{"compound": "Ba3In2As3P", "space_group": "C2", "method": "DFT-PBEsol", "formation energy [eV per atom]": -0.86}
{"compound": "tetragonal AuInGa2", "space_group": "P4/mmm", "system": "with the lattice vectors of AuInSn2", "method": "DFT-r2SCAN", "remark": "doubtful", "mean Fermi velocity [10⁵ m/s]": 8.341}
{"compound": "Al4InP3Se3", "space_group": "Pmm2", "method": "DFT-r2SCAN", "calculated smallest direct gap [eV]": 1.669}
{"compound": "NiCuAl", "space_group": "Cmcm", "method": "DFT-HSE06", "remark": "without LO-TO splitting", "highest zone-center phonon [cm⁻¹]": 334}
{"compound": "tetragonal CdRu2Al3", "space_group": "P4/mmm", "method": "DFT-PBEsol", "remark": "without LO-TO splitting", "highest zone-center phonon [cm⁻¹]": 412}
{"compound": "orthorhombic ordered Ga0.25Al0.75P0.5As0.5", "space_group": "Pmm2", "system": "at 6 GPa", "method": "PET-MAD-S 1.6 (machine-learned potential)", "volume [Å³ per atom]": 20.2}
{"compound": "tetragonal Cs4Na4Po3Te", "space_group": "I4mm", "method": "DFT-r2SCAN", "electron effective mass [electron masses]": 0.22}
{"compound": "tetragonal Zr2As", "space_group": "P4/nmm", "method": "r2SCAN+rVV10", "formation energy [eV per atom]": -1.02}
{"compound": "monoclinic ScO2 (scandium dioxide)", "space_group": "C2/m", "system": "ε_[100] = +3%, uniaxial", "method": "PET-OMat-S+D3(BJ) (machine-learned potential)", "energy relative to the unstrained cell [meV/atom]": 6.823, "uniaxial stress, positive in tension [GPa]": 7.042}
{"compound": "tetragonal RbNaCdSe2", "space_group": "I-4m2", "method": "DFT-r2SCAN", "hole mass (harmonic mean over directions) [m_e]": 0.619}
{"compound": "trigonal LaAl2Si2", "space_group": "P-3m1", "method": "PBEsol+SOC", "density of states within about 0.2 eV of the Fermi level [states/eV per atom]": 0.393}
{"compound": "trigonal GaBP2", "space_group": "P3m1", "method": "optB88-vdW", "formation energy [eV per atom]": -0.17}